Computed values

| formula | space group | case | functional | remark | result |
|---|---|---|---|---|---|
| PdPtNi2Ge2 | P4mm, #99 | point defect Ga(Ge) (next to 4 Ni, 1 Pd and 4 Pt), 1 in 8 | TM | doubtful: it includes the strain energy of another functional's geometry | substitutional energy -0.21 eV |
| LuCuSi | P63/mmc | Y substituting for Lu, 1 in 8 | r²SCAN+SOC | doubtful: it includes the strain energy of another functional's geometry | substitutional energy -0.12 eV |
| MgCdHgS3 | Imm2, #44 | (010) facet, 8.2 Å film | r²SCAN+rVV10+SOC | - | calculated minimum direct band gap 1.836 eV |
| Hf3Ti4N7 | I4mm, #107 | point defect Zr(Ti) (site 4 of 4), 25% Zr | r²SCAN+SOC | - | DOS near EF (about ±0.4 eV) 0.359 states/eV per atom |
| PrTiGe | P4/nmm, #129 | (100) facet, 4.0 Å film | PBEsol+U | - | E_vac − EF 3.03 eV |
| 4H-NbSe2 | - | point defect W(Nb) (site 3 of 3), 1 in 12 | GFN1-xTB (tight binding) | - | DOS near EF (about ±0.4 eV) 1.026 states/eV per atom |
| GaBNP | - | point defect V(N)^0 in a sheet, 32-atom cell | r²SCAN | doubtful | EA 3.74 eV |
| ZnCdTe2 | P3m1 | P substituting for Te (site 5 of 6), 1 in 18 | LDA | - | calculated widest DOS gap near the Fermi level EF 0.602 eV; calculated energy separation between the highest filled and lowest empty states 0.000 eV |
| Fe3Co6Ni4Pd2 | Cm | - | EAM (force field) | - | V/N 11.7 Å³/atom |
| NaAgIn2Te4 | I-4, #82 | point defect Ag(In)^0 (site 2 of 2), 32-atom cell | HSE | doubtful | total spin magnetic moment of the cell 0.250 μ_B; largest local spin magnetic moment μ_spin 0.041 μ_B |
| ZrCoNiSn | F-43m, #216 | (110) facet, 6.6 Å film | HSE | - | DOS near EF (about ±0.2 eV) 0.559 states/eV per atom |
| FrTl2Cl3 | I4/mmm, #139 | (100) facet, 7.0 Å film | r²SCAN | - | ionization potential 5.50 eV |